Calculated properties

Task: estimate the r²SCAN on r²SCAN+rVV10 geometries result for an unsupported 6-cation-layer (011) slab cleaved from ferroelectric o-ZrO2 (Pca21) (3 adsorbed H2O per face in a 38 Å² cell, negative face given 1 H⁺ taken from the positive face, polar direction c) (remark: not checked against measurements; sensitive to the arrangement of H).
Answer: ΔE_vac (P+ surface minus P− surface) 0.28 eV